Calculated properties

r2SCAN gives rhombohedral Au5Ca2Zn12 (space group R-3m) an interband part of Im ε(ω) at a photon energy of 0.5 eV of 141, an interband part of Im ε(ω) at a photon energy of 0.75 eV of 97, an interband part of Im ε(ω) at a photon energy of 1 eV of 57, an interband part of Im ε(ω) at a photon energy of 1.25 eV of 43, an interband part of Im ε(ω) at a photon energy of 1.5 eV of 27 and an interband part of Im ε(ω) at a photon energy of 2 eV of 14.